A neutral Ga vacancy (5-fold site) in Ba2InGa3Ge4 (P-4m2) (30-atom cell) was studied in r²SCAN, where its D(E) averaged from about 0.4 eV below to about 0.4 eV above EF equals 0.294 states/eV per atom.